Formula & Case & Functional & Remark & Result \\
\hline
bare C54-TiSi2(001) & reaction BuSH → C4H9S* + H* (by C-H scission; BuSH = butanethiol), 1.57 nm² cell & optB88-vdW//r2SCAN+rVV10 & r2SCAN+rVV10 missed its lab check on barriers; other bonds change too; the slab has a lower form & activation barrier from the adsorbed state 1.07 eV; E$_{TS}$ relative to the separated reactants -0.36 eV \\
non-crystalline Ga-Zn oxide of metal composition Ga:Zn = 2:1 & O atom (bonded to 1 Ga and 2 Zn at 1.80 to 1.93 Å) (the 3rd highest in coupling of 3 such), defect-free quenched configuration #2 & LAK on r2SCAN geometries & such values missed their lab check; a learned potential made the glass & nuclear quadrupole coupling constant C_Q of ¹⁷O 4.74 MHz \\